Simulation summary

compound  symmetry  system  functional  remark  result
surface-hydroxylated bixbyite-structured In2O3(111) bearing 3.4 bridge-bonded OH per nm²  -  C atom (in C9H24HfN3; bonded to 3 H and C; one of 3 alike) of the adsorbed product of the step O-H* + Hf(NEtMe)4 → O-Hf(NEtMe)3* + HNEtMe, at a coverage of 0.56/nm²  r2SCAN ΔSCF on r2SCAN+rVV10 geometries  not checked against measurements; the product may have lower forms  C 1s binding energy shift relative to C bonded to 3 H and one C in gas-phase Hf(NEtMe)4 -1.41 eV; initial-state part of the C 1s shift (relative to C bonded to 3 H and C in gaseous Hf(NEtMe)4) -0.42 eV; final-state (screening) part of the C 1s shift (relative to C bonded to 3 H and C in gaseous Hf(NEtMe)4) -0.99 eV
a-InGaZnO4 obtained at a quenching rate of 3 K ps⁻¹  -  O atom (bonded to 2 In and 1 Zn; 1.74 Å from the defect) at interstitial H (charge +1; as a hydroxyl; nearest metals Zn at 2.4 Å, Zn at 2.5 Å, In at 2.6 Å, Ga at 2.9 Å and In at 3.0 Å)  r2SCAN  not checked against measurements; a learned potential made the glass; includes a lasting rearrangement of the glass; without the cell's charged background, about 0.2 eV higher per unit of positive charge; with the core hole its sign may differ  ΔE_B(O 1s, initial state) with respect to the pristine-film O average 0.24 eV; O 1s BE shift (initial state only, same atom, defective minus pristine) 0.68 eV
α-Al2O3  R-3c  As on O's site, charge 0, spin 1/2, about C2 symmetry, nucleus: Al with 6 O at 1.86 to 1.97 Å, 4.72 Å from the atom with the most spin, mean of 2 alike  r2SCAN on HSE06 geometries  -  quadrupole coupling constant C_Q(²⁷Al) 1.80 MHz; site spin magnetisation (Voronoi-cell integration) 0.006 electrons
baddeleyite-type hafnium oxide  -  nearest-neighbor Ca_Hf–N_O pair, charge 0, at a 3-fold site of O, C1 symmetry, local vibrational mode: the only one, mainly a stretch of O-N  r2SCAN  -  fractional contribution to the kinetic energy of the mode from one oxygen atom located 1.38 Å from the defect nitrogen 0.50; fraction of the mode's kinetic energy localized on the defect's N atom 0.49
polar o-phase (Pca21) Hf0.5Zr0.5O2 (010) film with 8 layers of metal ions and vacuum on both sides  -  polarization along the c axis, alternating Hf/Zr layers, bare surfaces  one-shot HSE06 on r2SCAN+rVV10 orbitals and geometries  this method missed its lab check; the k-mesh can miss a band edge  ionisation energy from the bulk band edge (mean of both faces) 8.43 eV
the gas-phase protolysis Pt(acac)2 + CH3OH → Pt(CH3O)(acac) + Hacac  -  Hacac: acetylacetone (enol), acac: acetylacetonate  ωB97X-D3(BJ)  -  S(products) − S(reactants) at 298 K and 1 bar 55.9 J/(mol K); vibrational zero-point term in Δ_rH -2.9 kJ/mol
clean (110) surface of molybdenum  -  reaction [O]* + Ru(tmm)(CO)3 → [O]Ru(tmm)(CO)2* + CO (Ru(tmm)(CO)3 = tricarbonyl(trimethylenemethane)ruthenium) at a full inhibitor layer of acetic acid (bound by AcOH → C2H3O* + O* + ½ H2; 3.9 per nm²), less one molecule per cell,, supercell area of 1.54 nm²  optB88-vdW//r2SCAN+rVV10  not checked against measurements; from a constrained structure, not a true saddle; the top may be a constrained point on the way into the layer  transition-state energy relative to the separated reactants 0.25 eV
4H-silicon carbide  -  Mg_Si, 4H polytype, charge 0, spin 1, on the quasi-cubic site of Si, about Cs symmetry, nucleus: Mg with 4 C at 2.06 to 2.15 Å, part of the defect, 2.15 Å from the atom with the most spin  PBEsol on HSE06 geometries  -  ²⁵Mg NQCC -10.3 MHz; site spin magnetisation (Voronoi-cell integration) 0.083 electrons
interstitial F at the Σ11 (113)[1-10] symmetric tilt grain boundary in L12 Al3Sc  -  0.9 at/nm² of solute  r2SCAN + Landauer transport  this method missed its lab check on pure metals' clean boundaries; may not be converged  solute-induced increase in specific grain boundary resistance -0.17 fΩ m²; Sharvin-corrected specific resistance 1.57 fΩ m²; 1 − T̄ (T̄ = mean electron transmission probability) 47.2 %; area-normalized Landauer conductance 0.3016 ×10¹⁵ S/m²
a-SiO2 with a surface OH coverage of 4.1 per nm²  -  reaction O-[C3H9Si]* + TaCl5 → O-TaCl4* + [C3H9Si]Cl at a full inhibitor layer of (dimethylamino)trimethylsilane (bound by SiMe3(NMe2) + H* → SiC3H9* + C2H7N; 2.8 per nm²), less one molecule per cell,, supercell area of 1.45 nm²  r2SCAN+rVV10  not checked against measurements; one patch of a glass that a learned potential made; the slab has a lower form  transition-state energy relative to the separated reactants 0.92 eV; E_a from the adsorbed state 1.77 eV; energy of the adsorbed products relative to the separated reactants -0.22 eV; reaction energy to the fully separated products, referenced to the separated reactants -0.48 eV
beta-Ga2O3  C2/m  Li on Ga's site next to Li on Ga's site, in its lowest form at each charge  r2SCAN  the supercell may bias an open shell's anisotropy; not checked against measurements  lowest of the three principal elastic dipole components, charge -1, Fermi level pinned to the VBM (positive = lattice dilation) -3.1 eV; middle eigenvalue of the elastic dipole tensor, charge state -1, E_F at the valence band maximum (positive for lattice expansion) 4.5 eV; largest principal elastic dipole component, q = -1, Fermi level referenced to and set at the VBM (positive sign for lattice dilation) 15.1 eV
aqueous cleavage of the Si-O bond of Si(OH)2F-OSi(OH)3 (a cluster model of SiO2) by water (helped by acetic acid)  -  3 added explicit waters, c(etchant) = 1 mol/L, associative path instead of the lowest path located  ωB97M-V/SMD//B3LYP-D4  this method missed its lab check  Gibbs energy of activation at 25 °C taken as the largest increase from the reactants or any preceding minimum 63.1 kJ/mol
bare monoclinic ZrO2(-111)  -  reaction Hf(NMe2)3* → Hf(NMe2)2* + NMe2* (further dissociation; following Hf(NMe2)4 → Hf(NMe2)3* + NMe2*; the grafted Hf is bonded to three O of the surface), 1.33 nm² cell  r2SCAN+rVV10  -  transition-state interatomic distance of the N–Zr bond made in the reaction 2.22 Å; d(Hf–N) at the TS (bond cleaved) 3.00 Å; lower-bound estimate of the transition structure's imaginary frequency 59 cm⁻¹
clean (0001) surface of ruthenium  -  reaction [C2H5S]* + HfCp(NMe2)3 → NMe2* + [C2H5S]Hf(C5H5)(NMe2)2 (HfCp(NMe2)3 = (cyclopentadienyl)tris(dimethylamido)hafnium) at a full inhibitor layer of diethyl sulfide (bound by Et2S → C2H5S* + C2H5*; 2.5 per nm²), surface cell area 1.57 nm², p = 10 Pa  transition-state theory on r2SCAN+rVV10  not checked against measurements; with estimated vibrations  log10 of the net rate per site in s⁻¹ at 150 °C, ignoring competing reactions -31.0; log10 of the net rate per site in s⁻¹ at 250 °C, ignoring competing reactions -26.4; log10 of the net rate per site in s⁻¹ at 350 °C, ignoring competing reactions -23.2
t-Hf0.5Zr0.5O2:Gd (P42/nmc) with 6.25% Gd on the cation sublattice and 1.56% charge-compensating V_O on the O sublattice  -  on a (001) polar-phase template at 0% epitaxial strain, in its own energetically favored orientation, one Hf15Zr15Gd2O63 quasirandom configuration  PBEsol  the same calculation in r2SCAN+rVV10 missed its lab check  energy referenced to the polar Pca21 film 25.1 meV per formula unit
gas-phase reaction Ge(OEt)4 → Ge(OEt)3 + OEt  -  -  a collision-limit estimate on ωB97M-V//PBE0-D3(BJ)  not checked against measurements  maximum possible log10 k∞ at 200 °C, k∞ in s⁻¹ -20.4; maximum possible log10 k∞ at 300 °C, k∞ in s⁻¹ -13.1; maximum possible log10 k∞ at 400 °C, k∞ in s⁻¹ -8.0
gaseous TiCl⁻  -  anion of: titanium monochloride  ωB97M-V//ωB97X-D3(BJ)  -  ground-state spin multiplicity (2S + 1) 3
the reaction MoI* + H* → Mo* + HI* on Mo/N-terminated β-Mo2N(001)  -  -  rev-vdW-DF2  this method puts whole depositions too far uphill  energy of reaction with all species adsorbed separately 2.21 eV
polar orthorhombic (Pca21) ZrO2 with Ca on 3.12% of the cation sites and compensating vacancies on 1.56% of the O sites  -  on a (111) polar-phase template at 0% epitaxial strain, in its own energetically favored orientation, one Zr31CaO63 quasirandom configuration  r2SCAN+rVV10  -  CN_eff(Ca) 6.0; average bond length of Ca 2.302 Å; CN_eff(Zr) 6.7; average bond length of Zr 2.143 Å; CN_eff(O) 3.4; average bond length of O 2.145 Å
4H-SiC with SiO2 films on its polar faces (model 3)  -  added F atom (bonded to 1 C at 1.43 Å; 0.7 Å into the amorphous SiO2 from the interface at the C face (000-1) of 4H-SiC) at a C dangling bond (backed by three Si) with added F (charge 0; at the interface at the C face (000-1) of 4H-SiC) in a stack  HSE06 ΔSCF  atoms' shifts narrowly missed their lab check; one small model of the interface  F 1s core-level binding energy referenced to the VBM of 4H-SiC and calibrated against one experimental peak 684.03 eV
the aqueous oxidation of the Si-H bond of Si(SiH3)(PH2)(OH)-H (a cluster model of silicon with phosphorus) by H2O2  -  3 further explicit waters, etchant at 1 mol/L, multistep oxidation  ωB97M-V/SMD//B3LYP-D4  this method missed its lab check  relative Gibbs energy of the pre-reactive complex (25 °C, separated reactants as zero) 24.8 kJ/mol; Gibbs free energy of the intermediate (adduct) relative to the separated reactants at 25 °C 79.4 kJ/mol; TS2 free energy relative to the sum of the isolated reactants (H-O forms as Si-H and O-O break with H transfer, T = 25 °C) 120.7 kJ/mol; Gibbs free energy change from the separated reactants to the product complex at 25 °C -425.3 kJ/mol
otherwise clean In0.25Ga0.75N(10-10)  -  reaction CH3* + H* → CH4(g) (recombinative desorption) at two bonded surface atoms (Ga-CH3 and N-H), 1.39 nm² cell  ωB97M-V//r2SCAN+rVV10  r2SCAN+rVV10 missed its lab check on barriers; one random arrangement of the alloy  activation energy E_a 2.58 eV; reverse activation energy from the adsorbed products 1.18 eV
one Hf atom on free-standing monolayer 1H-MoSe2 with a vacancy of one Mo and three of its Se neighbours (cut from the upper face)  -  -  r2SCAN+rVV10  not checked against measurements; the atom falls into the opening, which then holds it; leaving the opening costs more  energy barrier for penetration through the sheet from above, measured from the landing site 0.00 eV; E_b(bottom→top) through the sheet, referenced to the landing site 0.00 eV
formation of Mo(OH)2I2 from MoO2I2 and H2 via gas-phase addition  -  -  r2SCAN-D4//ωB97X-D3(BJ)  not checked against measurements  enthalpy change of the reaction at 298 K 43.6 kJ/mol